DFT results

We ran PBEsol on rescaled r2SCAN geometries on an additional O atom in a-WSi$_{2}$ (in one cell, at the highest saddle of the easiest endless path, with nearby atoms Si 1.71, Si 1.97, W 2.24 Å away, without zero-point energy) (remark: not checked against measurements; the glass itself settled at a site, which makes this unsure; the glass itself settled at a saddle, which makes this unsure; for H in metallic glasses such barriers are mostly above the measured ones; a learned potential made the glass) and found that its energy barrier to diffusion E$_{diff}$ is 1.76 eV.